Crystal  Symmetry  Theory  Permittivity at 633 nm (ε1)  Permittivity at 633 nm (ε2)
Ba3Pt2Ga2  Immm  DFT (r2SCAN)  -2.0  12
LaMo6Te8  R-3  r²SCAN+rVV10  17  12
Y3ScGe2C  Immm  DFT (r2SCAN)  8.9  18
SrAu2Ge  Cmcm  DFT (r2SCAN)  5.5  17
Sr3Ni2Si3  Cmcm  DFT (r2SCAN)  -0.47  10
Sc3Pd3Ge2Si  P-62m  DFT (r2SCAN)  4.0  17
SnGeP2  Ima2  DFT (r2SCAN)  7.3  16
La2MgNi3Ge4  P-4m2  DFT (r2SCAN)  2.4  13